LAK + Boltzmann transport with a constant mean free path run on LuCu2Si2 [I4/mmm], r2SCAN structure (remark: not checked against measurements) finished: [ρ(B) − ρ(0)]/ρ(0) (orbital, B ⊥ J, mean of three axes, Bλ = 100 T nm) = 0.41 %, [ρ(B) − ρ(0)]/ρ(0) (orbital, B ⊥ J, mean of three axes, Bλ = 1000 T nm) = 18 %, three-axis-averaged longitudinal orbital magnetoresistance at Bλ = 100 T·nm = 0.16 %, three-axis-averaged longitudinal orbital magnetoresistance at Bλ = 1000 T·nm = 8.9 %
LAK + Boltzmann transport with a constant mean free path run on Sr5Sn3 [I4/mcm, no. 140], r2SCAN structure (remark: not checked against measurements; the structure isn't fully relaxed; its Fermi surface is small, so slight doping could change this greatly) finished: [ρ(B) − ρ(0)]/ρ(0) (orbital, B ⊥ J, mean of three axes, Bλ = 100 T nm) = 4.1 %, [ρ(B) − ρ(0)]/ρ(0) (orbital, B ⊥ J, mean of three axes, Bλ = 1000 T nm) = 150 %, three-axis-averaged longitudinal orbital magnetoresistance at Bλ = 100 T·nm = 0.52 %, three-axis-averaged longitudinal orbital magnetoresistance at Bλ = 1000 T·nm = 4.8 %
HSE06 + Boltzmann transport with a constant mean free path run on 4H-Ag [P63/mmc], r2SCAN structure (remark: not checked against measurements) finished: [ρ(B) − ρ(0)]/ρ(0) (orbital, B ⊥ J, mean of three axes, Bλ = 100 T nm) = 0.51 %, [ρ(B) − ρ(0)]/ρ(0) (orbital, B ⊥ J, mean of three axes, Bλ = 1000 T nm) = 9.3 %, three-axis-averaged longitudinal orbital magnetoresistance at Bλ = 100 T·nm = 0.051 %, three-axis-averaged longitudinal orbital magnetoresistance at Bλ = 1000 T·nm = 1.3 %
LAK + Boltzmann transport with a constant mean free path run on YAl2Ge2 [P-3m1, no. 164], r2SCAN structure (remark: not checked against measurements) finished: [ρ(B) − ρ(0)]/ρ(0) (orbital, B ⊥ J, mean of three axes, Bλ = 100 T nm) = 0.58 %, [ρ(B) − ρ(0)]/ρ(0) (orbital, B ⊥ J, mean of three axes, Bλ = 1000 T nm) = 25 %, three-axis-averaged longitudinal orbital magnetoresistance at Bλ = 100 T·nm = 0.57 %, three-axis-averaged longitudinal orbital magnetoresistance at Bλ = 1000 T·nm = 27 %
r2SCAN + Boltzmann transport with a constant mean free path run on Y2CuGe6 [Amm2], r2SCAN structure, axes b < a < c (remark: not checked against measurements) finished: [ρ(B) − ρ(0)]/ρ(0) (orbital, B ⊥ J, mean of three axes, Bλ = 100 T nm) = 3.1 %, [ρ(B) − ρ(0)]/ρ(0) (orbital, B ⊥ J, mean of three axes, Bλ = 1000 T nm) = 82 %, three-axis-averaged longitudinal orbital magnetoresistance at Bλ = 100 T·nm = 1.0 %, three-axis-averaged longitudinal orbital magnetoresistance at Bλ = 1000 T·nm = 16 %
PBEsol + Boltzmann transport with a constant mean free path run on LuAl [Pbcm, no. 57], r2SCAN structure, axes c < a < b (remark: not checked against measurements) finished: [ρ(B) − ρ(0)]/ρ(0) (orbital, B ⊥ J, mean of three axes, Bλ = 100 T nm) = 4.8 %, [ρ(B) − ρ(0)]/ρ(0) (orbital, B ⊥ J, mean of three axes, Bλ = 1000 T nm) = 96 %, three-axis-averaged longitudinal orbital magnetoresistance at Bλ = 100 T·nm = 2.1 %, three-axis-averaged longitudinal orbital magnetoresistance at Bλ = 1000 T·nm = 24 %
LAK + Boltzmann transport with a constant mean free path run on Hf2InC MAX phase, r2SCAN structure (remark: not checked against measurements) finished: [ρ(B) − ρ(0)]/ρ(0) (orbital, B ⊥ J, mean of three axes, Bλ = 100 T nm) = 1.3 %, [ρ(B) − ρ(0)]/ρ(0) (orbital, B ⊥ J, mean of three axes, Bλ = 1000 T nm) = 45 %, three-axis-averaged longitudinal orbital magnetoresistance at Bλ = 100 T·nm = 0.30 %, three-axis-averaged longitudinal orbital magnetoresistance at Bλ = 1000 T·nm = 5.5 %
PBEsol + Boltzmann transport with a constant mean free path run on ScCu4In [F-43m], r2SCAN structure (remark: not checked against measurements) finished: [ρ(B) − ρ(0)]/ρ(0) (orbital, B ⊥ J, mean of three axes, Bλ = 100 T nm) = 2.8 %, [ρ(B) − ρ(0)]/ρ(0) (orbital, B ⊥ J, mean of three axes, Bλ = 1000 T nm) = 160 %, three-axis-averaged longitudinal orbital magnetoresistance at Bλ = 100 T·nm = 0.24 %, three-axis-averaged longitudinal orbital magnetoresistance at Bλ = 1000 T·nm = 3.8 %
PBEsol + Boltzmann transport with a constant mean free path run on LaRu4B4 [P4_2/n, no. 86], r2SCAN structure (remark: not checked against measurements) finished: [ρ(B) − ρ(0)]/ρ(0) (orbital, B ⊥ J, mean of three axes, Bλ = 100 T nm) = 2.5 %, [ρ(B) − ρ(0)]/ρ(0) (orbital, B ⊥ J, mean of three axes, Bλ = 1000 T nm) = 52 %, three-axis-averaged longitudinal orbital magnetoresistance at Bλ = 100 T·nm = 1.1 %, three-axis-averaged longitudinal orbital magnetoresistance at Bλ = 1000 T·nm = 17 %
r2SCAN + SOC + Boltzmann transport with a constant mean free path run on Na2CdSn [P6_3/mmc, no. 194], r2SCAN structure (remark: not checked against measurements; its Fermi surface is small, so slight doping could change this greatly) finished: [ρ(B) − ρ(0)]/ρ(0) (orbital, B ⊥ J, mean of three axes, Bλ = 100 T nm) = 3.1 %, [ρ(B) − ρ(0)]/ρ(0) (orbital, B ⊥ J, mean of three axes, Bλ = 1000 T nm) = 180 %, three-axis-averaged longitudinal orbital magnetoresistance at Bλ = 100 T·nm = 0.056 %, three-axis-averaged longitudinal orbital magnetoresistance at Bλ = 1000 T·nm = 0.79 %
r2SCAN + SOC + Boltzmann transport with a constant mean free path run on LuOs3B2 [P6/mmm], r2SCAN structure (remark: not checked against measurements) finished: [ρ(B) − ρ(0)]/ρ(0) (orbital, B ⊥ J, mean of three axes, Bλ = 100 T nm) = 1.8 %, [ρ(B) − ρ(0)]/ρ(0) (orbital, B ⊥ J, mean of three axes, Bλ = 1000 T nm) = 42 %, three-axis-averaged longitudinal orbital magnetoresistance at Bλ = 100 T·nm = 0.49 %, three-axis-averaged longitudinal orbital magnetoresistance at Bλ = 1000 T·nm = 13 %
LAK + Boltzmann transport with a constant mean free path run on LaRhIn5 [P4/mmm, no. 123], r2SCAN structure (remark: not checked against measurements) finished: [ρ(B) − ρ(0)]/ρ(0) (orbital, B ⊥ J, mean of three axes, Bλ = 100 T nm) = 1.9 %, [ρ(B) − ρ(0)]/ρ(0) (orbital, B ⊥ J, mean of three axes, Bλ = 1000 T nm) = 39 %, three-axis-averaged longitudinal orbital magnetoresistance at Bλ = 100 T·nm = 0.68 %, three-axis-averaged longitudinal orbital magnetoresistance at Bλ = 1000 T·nm = 10 %
r2SCAN + Boltzmann transport with a constant mean free path run on L12 LaPb3 [Pm-3m], r2SCAN structure (remark: not checked against measurements) finished: [ρ(B) − ρ(0)]/ρ(0) (orbital, B ⊥ J, mean of three axes, Bλ = 100 T nm) = 2.9 %, [ρ(B) − ρ(0)]/ρ(0) (orbital, B ⊥ J, mean of three axes, Bλ = 1000 T nm) = 55 %, three-axis-averaged longitudinal orbital magnetoresistance at Bλ = 100 T·nm = 1.9 %, three-axis-averaged longitudinal orbital magnetoresistance at Bλ = 1000 T·nm = 30 %
r2SCAN + Boltzmann transport with a constant mean free path run on ZrCuSn [Pnma, no. 62], r2SCAN structure, axes b < a < c (remark: not checked against measurements) finished: [ρ(B) − ρ(0)]/ρ(0) (orbital, B ⊥ J, mean of three axes, Bλ = 100 T nm) = 1.3 %, [ρ(B) − ρ(0)]/ρ(0) (orbital, B ⊥ J, mean of three axes, Bλ = 1000 T nm) = 40 %, three-axis-averaged longitudinal orbital magnetoresistance at Bλ = 100 T·nm = 0.75 %, three-axis-averaged longitudinal orbital magnetoresistance at Bλ = 1000 T·nm = 22 %
HSE06 + Boltzmann transport with a constant mean free path run on KCu4Se3 [P4/mmm], r2SCAN structure (remark: not checked against measurements) finished: [ρ(B) − ρ(0)]/ρ(0) (orbital, B ⊥ J, mean of three axes, Bλ = 100 T nm) = 0.81 %, [ρ(B) − ρ(0)]/ρ(0) (orbital, B ⊥ J, mean of three axes, Bλ = 1000 T nm) = 36 %, three-axis-averaged longitudinal orbital magnetoresistance at Bλ = 100 T·nm = 0.25 %, three-axis-averaged longitudinal orbital magnetoresistance at Bλ = 1000 T·nm = 3.3 %
HSE06 + Boltzmann transport with a constant mean free path run on HgTaS2 [R-3m, no. 166], r2SCAN structure (remark: not checked against measurements; without dispersion, so weakly bound layers or chains may lie too far apart; the lattice has imaginary phonons at 295 K in one or more functionals) finished: [ρ(B) − ρ(0)]/ρ(0) (orbital, B ⊥ J, mean of three axes, Bλ = 100 T nm) = 0.54 %, [ρ(B) − ρ(0)]/ρ(0) (orbital, B ⊥ J, mean of three axes, Bλ = 1000 T nm) = 29 %, three-axis-averaged longitudinal orbital magnetoresistance at Bλ = 100 T·nm = 0.31 %, three-axis-averaged longitudinal orbital magnetoresistance at Bλ = 1000 T·nm = 17 %
PBEsol + Boltzmann transport with a constant mean free path run on Chevrel-phase YMo6S8 [R-3], r2SCAN structure (remark: not checked against measurements) finished: [ρ(B) − ρ(0)]/ρ(0) (orbital, B ⊥ J, mean of three axes, Bλ = 100 T nm) = 1.3 %, [ρ(B) − ρ(0)]/ρ(0) (orbital, B ⊥ J, mean of three axes, Bλ = 1000 T nm) = 32 %, three-axis-averaged longitudinal orbital magnetoresistance at Bλ = 100 T·nm = 0.50 %, three-axis-averaged longitudinal orbital magnetoresistance at Bλ = 1000 T·nm = 16 %
r2SCAN + Boltzmann transport with a constant mean free path run on HfIrSn [P-62m], r2SCAN structure (remark: not checked against measurements) finished: [ρ(B) − ρ(0)]/ρ(0) (orbital, B ⊥ J, mean of three axes, Bλ = 100 T nm) = 0.84 %, [ρ(B) − ρ(0)]/ρ(0) (orbital, B ⊥ J, mean of three axes, Bλ = 1000 T nm) = 38 %, three-axis-averaged longitudinal orbital magnetoresistance at Bλ = 100 T·nm = 0.32 %, three-axis-averaged longitudinal orbital magnetoresistance at Bλ = 1000 T·nm = 8.5 %
LAK + Boltzmann transport with a constant mean free path run on L12 LuPt3 [Pm-3m, no. 221], r2SCAN structure (remark: not checked against measurements) finished: [ρ(B) − ρ(0)]/ρ(0) (orbital, B ⊥ J, mean of three axes, Bλ = 100 T nm) = 0.88 %, [ρ(B) − ρ(0)]/ρ(0) (orbital, B ⊥ J, mean of three axes, Bλ = 1000 T nm) = 27 %, three-axis-averaged longitudinal orbital magnetoresistance at Bλ = 100 T·nm = 0.67 %, three-axis-averaged longitudinal orbital magnetoresistance at Bλ = 1000 T·nm = 28 %
LAK + Boltzmann transport with a constant mean free path run on Ba3Cd2Sb4 [C2/m, no. 12], r2SCAN structure, axes b < c < a (remark: not checked against measurements; without dispersion, so weakly bound layers or chains may lie too far apart; its Fermi surface is small, so slight doping could change this greatly) finished: [ρ(B) − ρ(0)]/ρ(0) (orbital, B ⊥ J, mean of three axes, Bλ = 100 T nm) = 7.3 %, [ρ(B) − ρ(0)]/ρ(0) (orbital, B ⊥ J, mean of three axes, Bλ = 1000 T nm) = 180 %, three-axis-averaged longitudinal orbital magnetoresistance at Bλ = 100 T·nm = 4.3 %, three-axis-averaged longitudinal orbital magnetoresistance at Bλ = 1000 T·nm = 53 %
HSE06 + Boltzmann transport with a constant mean free path run on TaOsTe4 [Pmn2_1, no. 31], r2SCAN structure, axes a < b < c (remark: not checked against measurements; without dispersion, so weakly bound layers or chains may lie too far apart) finished: [ρ(B) − ρ(0)]/ρ(0) (orbital, B ⊥ J, mean of three axes, Bλ = 100 T nm) = 2.7 %, [ρ(B) − ρ(0)]/ρ(0) (orbital, B ⊥ J, mean of three axes, Bλ = 1000 T nm) = 110 %, three-axis-averaged longitudinal orbital magnetoresistance at Bλ = 100 T·nm = 0.78 %, three-axis-averaged longitudinal orbital magnetoresistance at Bλ = 1000 T·nm = 13 %
r2SCAN + Boltzmann transport with a constant mean free path run on antiperovskite Ni3InN, r2SCAN structure (remark: not checked against measurements) finished: [ρ(B) − ρ(0)]/ρ(0) (orbital, B ⊥ J, mean of three axes, Bλ = 100 T nm) = 0.92 %, [ρ(B) − ρ(0)]/ρ(0) (orbital, B ⊥ J, mean of three axes, Bλ = 1000 T nm) = 54 %, three-axis-averaged longitudinal orbital magnetoresistance at Bλ = 100 T·nm = 0.40 %, three-axis-averaged longitudinal orbital magnetoresistance at Bλ = 1000 T·nm = 6.6 %
r2SCAN + SOC + Boltzmann transport with a constant mean free path run on PtCu3 [Pm-3m], r2SCAN structure (remark: not checked against measurements) finished: [ρ(B) − ρ(0)]/ρ(0) (orbital, B ⊥ J, mean of three axes, Bλ = 100 T nm) = 0.71 %, [ρ(B) − ρ(0)]/ρ(0) (orbital, B ⊥ J, mean of three axes, Bλ = 1000 T nm) = 18 %, three-axis-averaged longitudinal orbital magnetoresistance at Bλ = 100 T·nm = 0.10 %, three-axis-averaged longitudinal orbital magnetoresistance at Bλ = 1000 T·nm = 2.8 %
r2SCAN + SOC + Boltzmann transport with a constant mean free path run on W3NiB3 [Cmcm, no. 63], r2SCAN structure, axes a < b < c (remark: not checked against measurements) finished: [ρ(B) − ρ(0)]/ρ(0) (orbital, B ⊥ J, mean of three axes, Bλ = 100 T nm) = 1.6 %, [ρ(B) − ρ(0)]/ρ(0) (orbital, B ⊥ J, mean of three axes, Bλ = 1000 T nm) = 43 %, three-axis-averaged longitudinal orbital magnetoresistance at Bλ = 100 T·nm = 0.41 %, three-axis-averaged longitudinal orbital magnetoresistance at Bλ = 1000 T·nm = 11 %